Calculated properties

Q: What does r²SCAN give for Sr4CaO5 (I4/m)?
A: The formation energy is -3.01 eV per atom.

Q: What does LAK give for TaNiSi (F-43m) (at 10 GPa)?
A: The density of states within about 0.2 eV of the Fermi level is 0.632 states/eV per atom and the mean Fermi velocity is 4.211 10⁵ m/s.

Q: What does N12 give for CdZnSSe (P-4m2) (on the lattice of MgZnSSe) (remark: without LO-TO splitting)?
A: The highest zone-center phonon is 318 cm⁻¹.

Q: What does TM give for L10 ZnPt?
A: The density of states within about 0.4 eV of the Fermi level is 0.216 states/eV per atom.